Calculations on ZnMgSr in P-6m2, no. 187 with GGA-PBEsol yield a lowest optical phonon frequency at Γ (imaginary shown as negative) of 86.51 1/cm.
With GAM, we obtain for the (11-20) face of ZnCd4O5 in R3m, no. 160 (slab thickness = 7.0 Å) a conduction band minimum below the vacuum level of 4.82 eV.